Computed values

A neutral Ga-on-Al antisite defect (GaAl) (site 2 of 2) in ordered Ga0.75Al0.25Sb [Pm, no. 6] (32-atom simulation cell) was studied in PBE, where its mean outward shift of the defect site's first shell of neighbours equals -0.004 Å and its largest shift of a host atom equals 0.006 Å.